{"compound": "Ga3OZr5", "space_group": "P63/mcm", "method": "r²SCAN", "heat of formation [eV atom⁻¹]": -1.18}
{"compound": "BP2Zr6", "space_group": "P-62m", "method": "r²SCAN", "heat of formation [eV atom⁻¹]": -0.96}
{"compound": "Y2Ru3Ga", "space_group": "R-3m", "method": "r²SCAN", "heat of formation [eV atom⁻¹]": -0.46}
{"compound": "Ta5Mn", "space_group": "C2/m", "method": "r²SCAN", "heat of formation [eV atom⁻¹]": 0.02}
{"compound": "AcLiMgPt2", "space_group": "I-4m2", "method": "r²SCAN", "heat of formation [eV atom⁻¹]": -0.92}
{"compound": "MgPt2ScSr", "space_group": "I-4m2", "method": "r²SCAN", "heat of formation [eV atom⁻¹]": -0.98}
{"compound": "ClHgSe", "space_group": "P-1", "method": "r²SCAN+rVV10", "heat of formation [eV atom⁻¹]": -0.49}
{"compound": "Ca2CdPSb", "space_group": "Cmc21", "method": "r²SCAN+rVV10", "heat of formation [eV atom⁻¹]": -1.01}
{"compound": "Ba2BiFeO5", "space_group": "Cmc21", "method": "r²SCAN+U", "heat of formation [eV atom⁻¹]": -2.19}
{"compound": "F5K2NaNbO", "space_group": "I4mm", "method": "r²SCAN", "heat of formation [eV atom⁻¹]": -3.08}
{"compound": "Br8Li2ReTl", "space_group": "P-1", "method": "r²SCAN+rVV10", "heat of formation [eV atom⁻¹]": -0.89}
{"compound": "Nb2AuB2", "space_group": "Cmmm", "method": "r²SCAN", "heat of formation [eV atom⁻¹]": -0.59}
{"compound": "V6CoPd", "space_group": "Pm-3", "method": "r²SCAN", "heat of formation [eV atom⁻¹]": -0.14}
{"compound": "B3Cd4O10Yb", "space_group": "Cm", "method": "r²SCAN", "heat of formation [eV atom⁻¹]": -2.18}
{"compound": "Sc2Ni3Zn4", "space_group": "Fmmm", "method": "r²SCAN", "heat of formation [eV atom⁻¹]": -0.40}
{"compound": "RbMn2Ti2O7", "space_group": "Imm2", "method": "r²SCAN+U", "heat of formation [eV atom⁻¹]": -2.63}